First-principles data

| formula | space group | system | method | remark | result | experiment |
|---|---|---|---|---|---|---|
| Be2 Li1 Nb1 O4 | P6₃/mmc, No. 194 | - | r²SCAN | - | formation energy -2.69 eV/atom | - |
| Bi1 O3 Tl1 | R3c, No. 161 | temperature: 300 | Boltzmann equation in r2SCAN | - | mean lattice thermal conductivity in r2SCAN at 300 K 2.8 W/(m K); lattice thermal conductivity in its worst direction at 300 K by the Boltzmann equation in r2SCAN 2.68 W/(m K); ratio of the best direction's lattice thermal conductivity to the worst's at 300 K by the Boltzmann equation in r2SCAN 1.06; mean width of the phonons, as a share of their frequency, at 300 K by the Boltzmann equation in r2SCAN 5.22 %; share of the lattice thermal conductivity that is tunnelling between modes at 300 K by the Boltzmann equation in r2SCAN 16.64 % | - |
| AgMg2InS4 | Cm | - | r²SCAN | - | theoretical band gap 1.05 eV | - |
| K2SrCr2O8 | R-3m | - | r2SCAN+rVV10 | - | density 3.50 g/cm³; energy above competing phases -14 meV/atom; cohesive energy 4.99 eV/atom | - |
| TiP-type HfAs | - | - | r²SCAN | - | phonon-limited resistivity at 300 K along the best direction in r2SCAN 31.91 μΩ cm; ratio of the highest to the lowest resistivity by direction in r2SCAN 1.71; phonon-limited resistivity at 77 K by Ziman's formula in r2SCAN 6.63 μΩ cm; rise of the phonon-limited resistivity with temperature at 300 K in r2SCAN 0.355 % per K; Drude lifetime of the electrons at 300 K in r2SCAN 13.9 fs; plasma energy in r2SCAN 3.08 eV | - |
| O20 Sb4 Si4 Sr1 Tl2 | Pc, No. 7 | (110) slab | r2SCAN+rVV10 | may be polar | surface energy 1.24 J/m2 | - |
| Mg1 S4 Sc1 Y1 | Imma, No. 74 | (110) slab | r²SCAN | may be polar | surface energy 0.78 J/m2 | - |
| B1 CdTe | - | - | r2SCAN+rVV10 | - | density 7.20 g/cm³; energy above competing phases 125 meV/atom; cohesive energy 2.29 eV/atom; states at Fermi level 0.43 per eV per atom | CdTe (F-43m): density 5.85 g/cm³ (300 K), cohesive energy 94.6 kcal/mol (atomization energy per formula unit) |
| Gd1 Lu1 O3 | R3̄, No. 148 | - | r²SCAN | - | bulk modulus 150 GPa | - |
| O3 Ti1 V1 | Pna2₁, No. 33 | - | r2SCAN+U | - | volume 11.1 Å³/atom | - |
| Ba3Zr2O7 | I4/mmm | - | r²SCAN | - | formation energy -3.47 eV/atom | - |
| SbAs | P63mc | - | HSE | - | magnetic moment 0.00 μB/atom | - |